The (10-13) facet of In2Sn intermetallic in P-3m1 was studied in r2SCAN+rVV10, where its electron work function equals 4.04 eV.
Within DFT-r2SCAN, the (100) facet of calcium platinum silicide CaPt2Si2 in I4/mmm is found to have an electron work function of 4.15 eV.
The (110) facet of Ag2ZnIn7 intermetallic in I4/mmm was studied in DFT-r2SCAN, where its electron work function equals 4.06 eV.
The (102) facet of copper zinc sulfide CuZnS2 in I-42d was studied in DFT-r2SCAN, where its electron work function equals 6.04 eV.
Within DFT-r2SCAN, LiTi2CO2(0001) in P-3m1 is found to have an electron work function of 1.28 eV.
Within DFT-r2SCAN, the (113) facet of ZrNbAl6 intermetallic in P4/mmm is found to have an electron work function of 3.95 eV.
Within DFT-r2SCAN, the (112) surface of LuZrHgTl5 in P4/mmm is found to have an electron work function of 3.88 eV.
The (101) facet of scandium titanium hydride ScTiH4 in P4/mmm was studied in DFT-r2SCAN, where its electron work function equals 3.30 eV.
Within DFT-r2SCAN, the (10-14) facet of titanium indium nitride Ti2InN in R-3m is found to have an electron work function of 3.71 eV.
The (101) facet of cobalt nickel boride Co2NiB in Pnma was studied in DFT-r2SCAN, where its electron work function equals 4.70 eV.
The (111) facet of neodymium nickel germanide NdNiGe3 in Cmmm (spin polarisation off) was studied in DFT-r2SCAN, where its electron work function equals 3.78 eV.
The (0001) facet of LaMg2Bi2 intermetallic in P-3m1 was studied in r2SCAN+rVV10, where its electron work function equals 3.03 eV.
The (01-12) facet of Li2In3Sn3 intermetallic in R-3m was studied in DFT-r2SCAN, where its electron work function equals 3.75 eV.
Within DFT-PBEsol, the (110) facet of scandium tin nitride Sc3SnN in Pm-3m is found to have an electron work function of 2.79 eV.
The (100) facet of AuZn2 intermetallic in Pnma was studied in DFT-r2SCAN, where its electron work function equals 4.36 eV.
The (10-10) facet of lithium antimonide Li8Sb in P-3m1 was studied in DFT-r2SCAN, where its electron work function equals 2.58 eV.